{"formula": "tetragonal spinel LiZnNbO4", "sg": "P4_322, No. 95", "case": "(1 0 0) slab, terminated by a half layer of Li over 2 O, from the bulk band edges", "xc": "r2SCAN meta-GGA", "ionization energy [eV]": 6.46}
{"formula": "Ba3Y2Cu2PtO10", "sg": "C2/m, No. 12", "case": "neutral oxygen vacancy defect, Wyckoff 8j, x = 0.02, y = 0.28, z = 0.72, oxygen-rich growth", "xc": "r2SCAN meta-GGA", "formation energy of the unrelaxed defect [eV]": 3.76, "ΔM_tot [μB]": 0.0}
{"formula": "Ca3Ag2Zn", "sg": "P4/mmm, No. 123", "case": "(1 0 0) slab, terminated by a half layer of Ag2Zn over 3 Ca", "xc": "r2SCAN meta-GGA", "mean tensile surface stress (τ_11 + τ_22)/2 [N/m]": 0.2}
{"formula": "Fe4AlSi3", "sg": "P4/mmm", "case": "(101) surface, ending in half a plane of Fe over AlSi, 2 Fe and 2 Si", "xc": "r2SCAN meta-GGA", "electron work function [eV]": 4.59}
{"formula": "monoclinic ZrO2", "sg": "P2_1/c, No. 14", "case": "complex of zirconium-site calcium and oxygen-site chlorine", "xc": "r2SCAN meta-GGA", "remark": "the host may rearrange around Ca_Zr–Cl_O(+2); a lower state of Ca_Zr–Cl_O(+2) may be missing; the host may rearrange around Ca_Zr(0)", "pairing energy (Ca_Zr^0 + Cl_O^2+ -> (Ca_Zr–Cl_O)^2+, energy released on pairing) [eV]": 1.01}
{"formula": "CaZrO3", "sg": "R3c, No. 161", "case": "neutral calcium vacancy defect, Ca-rich limit", "xc": "r2SCAN meta-GGA", "ΔM_tot [μB]": 0.0}
{"formula": "Sr2YAlTe5", "sg": "Cmc21", "case": "Y on Sr's site, site 4a at 0 0.12 0.36", "xc": "r2SCAN+rVV10 with HSE06 band edges", "remark": "further charges may be stable", "trap level E_t − E_v (1+/0) [eV]": 1.74, "trap depth E_c − E_t (1+/0) [eV]": 0.03}
{"formula": "Na3SiSe4", "sg": "P2_1/c, No. 14", "case": "hydrogen interstitial, at the chemical potential limit most favorable to the defect", "xc": "r2SCAN+rVV10 with HSE06 band edges", "defect formation energy E^f for a mid-gap Fermi level [eV]": 0.80}
{"formula": "double perovskite Ba2NiMoO6", "case": "(1 0 0) slab, terminated by a half layer of Ba over O", "xc": "r2SCAN+U", "E_SS − E_V (filled surface states) [eV]": 0.16, "mean tensile surface stress (τ_11 + τ_22)/2 [N/m]": 2.2}
{"formula": "Ba4PtTi2O10", "sg": "Cmce, No. 64", "case": "oxygen-site nitrogen, Wyckoff site 16g, x = 0.23, y = 0.11, z = 0.96, growth conditions minimizing the defect's E_form", "xc": "r2SCAN with HSE06 band edges", "defect formation energy E^f for a mid-gap Fermi level [eV]": 3.67}
{"formula": "SrTiO3", "sg": "I4/mcm, No. 140", "case": "sodium interstitial migration, tetragonal, q=+1", "xc": "HSE06 hybrid DFT", "barrier to long-range migration in three dimensions [eV]": 0.92}
{"formula": "beta-Si3N4", "case": "complex of a silicon vacancy defect and the oxygen interstitial", "xc": "HSE06 hybrid DFT", "remark": "v_Si–O_i(-2) can rearrange into a lower defect; v_Si–O_i can rearrange into a lower defect", "magnetic moment (q = -2) [μB]": 0}
{"formula": "Ba2IrO5", "sg": "Pnma", "case": "(001) surface, ending in Ba over O, from the bulk band edges", "xc": "HSE06 hybrid DFT", "ionization energy [eV]": 4.37}
{"formula": "Zn8TeSe7", "sg": "F-43m, No. 216", "case": "tellurium vacancy defect, at the chemical potential limit most favorable to the defect", "xc": "r2SCAN with HSE06 band edges", "remark": "further charges may be stable", "defect formation energy ΔH_D,q (q = +2, E_F = E_V) [eV]": -0.31, "defect formation energy ΔH_D,q (q = 0, E_F = E_V) [eV]": 1.96}
{"formula": "NiGe2", "sg": "Cmce, No. 64", "case": "(1 0 0) slab, terminated by a half layer of Ni over 2 Ge", "xc": "r2SCAN meta-GGA", "averaged surface energy E_surf [J/m2]": 1.13, "mean tensile surface stress τ (in-plane average) [N/m]": 1.1}
{"formula": "V3S4", "sg": "P63/m", "case": "(0001) surface, ending in V3S4 over V3S4", "xc": "r2SCAN meta-GGA", "V surface-atom displacement along the outward normal, referenced to the slab center [Å]": -0.46}
{"formula": "NbRhGe", "sg": "F-43m, No. 216", "case": "germanium-site phosphorus", "xc": "HSE06 hybrid DFT", "remark": "further charges may be stable", "trap level E_t − E_v (1+/0) [eV]": 1.34, "trap depth E_c − E_t (1+/0) [eV]": 0.00}
{"formula": "CdSO4·H2O", "sg": "P2_1/c, No. 14", "case": "cadmium-site silver, at the chemical potential limit most favorable to the defect", "xc": "r2SCAN with HSE06 band edges", "defect formation energy E^f for a mid-gap Fermi level [eV]": 0.21}
{"formula": "GaP2O6F", "sg": "C2/c, No. 15", "case": "(1 0 -1) slab, terminated by PO over GaO4F", "xc": "r2SCAN meta-GGA", "E_SS − E_V (filled surface states) [eV]": 2.22, "mean tensile surface stress (τ_11 + τ_22)/2 [N/m]": -1.2}
{"formula": "Zn5Se4S", "sg": "R3m, No. 160", "case": "selenium vacancy defect, Wyck. 3a, frac. coords. 0 0 0.95", "xc": "r2SCAN with HSE06 band edges", "remark": "further charges may be stable", "zero-phonon line for electron capture in charge state +1 [eV]": 1.63, "lattice relaxation energy for electron capture by the +1 charge state [eV]": 1.23, "average phonon energy for electron capture in charge state +1 [meV]": 12, "Huang–Rhys factor S (lower bound, electron capture, q = +1)": 100.1, "classical barrier for nonradiative electron capture in the +1 charge state [eV]": 0.03}
{"formula": "Mn3Al9Si", "sg": "P63/mmc", "case": "Al and Si on each other's sites, charge: 0", "xc": "r2SCAN meta-GGA", "antisite pair formation energy (nearby sites) [eV]": 0.57}
{"formula": "double perovskite Sr2GdSbO6", "case": "(1 0 -1) slab, terminated by O over O and O", "xc": "r2SCAN meta-GGA", "on-site magnetic moment μ of the outermost Gd atoms [μB]": 6.75}
{"formula": "InP3", "sg": "R-3m, No. 166", "case": "(0001) slab, terminated by In over 3 P", "xc": "r2SCAN meta-GGA", "In surface-atom displacement along the outward normal, referenced to the slab center [Å]": -0.79}
{"formula": "ZnInGaO4", "sg": "Cmcm, No. 63", "case": "indium-site magnesium", "xc": "r2SCAN with HSE06 band edges", "remark": "further charges may be stable", "no. of unpaired electrons for defect charge 0": 1, "no. of unpaired electrons for defect charge -1": 0.00}
{"formula": "chalcopyrite MgGeP2", "case": "(0 0 1) slab, terminated by a half layer of P over MgGe, from the bulk band edges", "xc": "r2SCAN meta-GGA", "EA [eV]": 3.90}
{"formula": "Al2Ge2O7", "sg": "C2/c, No. 15", "case": "hydrogen interstitial", "xc": "r2SCAN with HSE06 band edges", "no. of unpaired electrons for defect charge +1": 0.00, "no. of unpaired electrons for defect charge 0": 1, "no. of unpaired electrons for defect charge -1": 0.00}
{"formula": "HfZrO4", "sg": "Pc, No. 7", "case": "complex of hafnium-site scandium and hafnium-site tungsten, ordered alloy structure", "xc": "r2SCAN meta-GGA", "trap level E_t − E_v (2+/1+) [eV]": -0.16, "trap level E_t − E_v (1+/0) [eV]": 2.65, "trap level E_t − E_v (0/1-) [eV]": 2.96, "trap level E_t − E_v (1-/2-) [eV]": 4.11}
{"formula": "Hf0.5Mg0.5B2", "sg": "P6/mmm", "case": "random alloy", "xc": "r2SCAN meta-GGA", "E_form [eV atom⁻¹]": -0.58}
{"formula": "Rb2AgAs3Se6", "sg": "P2_1/c, No. 14", "xc": "r2SCAN+rVV10", "energy above hull (E_hull) [meV atom⁻¹]": 0.0, "cohesive energy (E_coh) [eV atom⁻¹]": 3.06, "crystallographic density D_x [g/cm^3]": 4.64}
{"formula": "BiInTe2", "sg": "R3m, No. 160", "case": "tellurium-site nitrogen, Wyck. 3a, frac. coords. 0 0 0.41", "xc": "r2SCAN+rVV10 with HSE06 band edges", "remark": "The perfect crystal gains by a distortion that a defect or a carrier set off in another calculation, so it is probably unstable at 0 K, and these numbers are for the undistorted form", "trap level E_t − E_v (0/1-) [eV]": 0.00, "trap depth E_c − E_t (0/1-) [eV]": 0.15}
{"formula": "Ru5Si3", "sg": "Pbam, No. 55", "case": "(0 1 0) slab, terminated by Ru over Si", "xc": "r2SCAN meta-GGA", "electron work function [eV]": 4.63}
{"formula": "GaAlSb2", "sg": "I-42d, No. 122", "case": "(1 0 1) slab, terminated by a half layer of Sb over Ga, Sb and Al, from the bulk band edges", "xc": "HSE06 hybrid DFT", "ionization energy [eV]": 4.83}